Simulation summary

Formula; Space group; System; Functional; Remark; Result; lab value
tetragonal SrCu2Te2; I4/mmm, #139; -; PBEsol+D3; -; formation enthalpy -0.55 eV atom⁻¹; -
tetragonal Mg3Sc4Cu; P4/mmm, #123; -; DFT-r2SCAN; -; near-Fermi-level density of states (DOS, window half-width ≈ 0.2 eV) 0.913 states/eV per atom; -
rhombohedral ScCa2BiO6; R3, #146; -; mBEEF; -; cell volume per atom 13.5 Å³ per atom; -
orthorhombic SrIn5Pd2; Immm, #71; -; r2SCAN+D3(BJ); -; formation enthalpy -0.56 eV atom⁻¹; -
tetragonal PbCd2Hg2Se5; I-4m2, #119; -; DFT-r2SCAN; -; electron effective mass 0.14 m_0; -
ZrTiN2; C2/m; -; WC; -; near-Fermi-level density of states (DOS, window half-width ≈ 0.4 eV) 0.397 states/eV per atom; -
Hf2PbC MAX phase; -; (0001) biaxial strain, ε = -1.5%; N12; -; cell volume per atom 17.1 Å³ per atom; -
orthorhombic TiRuAuPt; Pmmm, #47; in the TiRuIrPt lattice; TPSS; -; "near-Fermi-level density of states (DOS, window half-width ≈ 0.2 eV) 0.657 states/eV per atom; mean carrier speed at the Fermi energy 3.430 10⁵ m/s"; -
Ru2Ge; P-62m; -; PET-OMAD-S (machine-learned potential); without LO-TO splitting; ω_max(Γ) 325 1/cm; -
cubic Cu5Ag; F-43m, #216; -; r2SCAN+SOC; -; near-Fermi-level density of states (DOS, window half-width ≈ 0.2 eV) 0.310 states/eV per atom; -
Cr3Si-type V3Ge; -; -1% strain applied along the [001] axis; PET-OMAD-S (machine-learned potential); without LO-TO splitting; ω_max(Γ) 275 1/cm; -
orthorhombic Ba4SiGeO8; Pmn2_1, #31; -; rigid-ion Morse (force field); without LO-TO splitting; ω_max(Γ) 903 1/cm; -
monoclinic Ba2Ca2Au4AsP3; Cm, #8; -; PET-OMAD-S (machine-learned potential); -; "Voigt–Reuss–Hill shear modulus 37.89 GPa; Young's modulus (Voigt–Reuss–Hill average) 95.69 GPa; ω_max(Γ) of the simulation cell 291.8 1/cm; energy relative to the composition-weighted average of BaCaAu2As2 and BaCaAu2P2 in their P-3m1 forms 2.316 meV per atom; νH 0.263; polycrystalline P-wave velocity 3.853 km/s"; -
tetragonal B2PAs; I-42d, #122; -; DFT-r2SCAN; -; cell volume per atom 12.6 Å³ per atom; -
trigonal Al4SeS3Cl4; P3m1, #156; -; rVV10; -; electron effective mass 0.30 m_0; -
AlB2-type HfB2; P6/mmm, #191; +1.5% strain applied along the [11-20] axis; DFT-PBEsol; without LO-TO splitting; ω_max(Γ) 817 1/cm; -
C6Br4O6Ru2; C2/m; -; r2SCAN+D3(BJ); without LO-TO splitting; ω_max(Γ) 2176 1/cm; -
rock-salt MgSe; -; +2.4% strain applied along the [001] axis; DFT-HSE06; -; calculated minimum direct band gap 3.365 eV; unstrained MgSe (zinc blende, F-43m): band gap = 4.05 eV (300 K)
AgInBr4; I-4; at 3 GPa; DFT-PBEsol; -; calculated band-gap energy 1.68 eV; -
rhombohedral Sc2MgO4; R3m, #160; -; DFT-r2SCAN; without LO-TO splitting; ω_max(Γ) 664 1/cm; -
tetragonal SnO2; I4/m, #87; -; DSH; -; calculated band-gap energy 5.47 eV; SnO2 (phase not stated): band gap = 3.6 eV (bulk, approximate)
monoclinic Ag2HgSiSeTe3; Cm, #8; -; MS-B86bl; -; cell volume per atom 30.4 Å³ per atom; -
tetragonal BaFeRhP2; I-4m2, #119; -; DFT-PBEsol; -; "near-Fermi-level density of states (DOS, window half-width ≈ 0.2 eV) 0.444 states/eV per atom; Voigt–Reuss–Hill shear modulus 59.20 GPa; Young's modulus (Voigt–Reuss–Hill average) 148.2 GPa; stiffness matrix element C11 208.5 GPa; stiffness matrix element C12 77.35 GPa; stiffness matrix element C13 57.37 GPa"; -
tetragonal In2AsBi; I-42d, #122; -; PET-MAD-S 1.6+D3(BJ) (machine-learned potential); -; cell volume per atom 32.4 Å³ per atom; -